{"formula": "4H-SiC(000-1) with an YCu2 overlayer", "xc": "DFT (r2SCAN)", "interface energy [J m⁻²]": 1.11}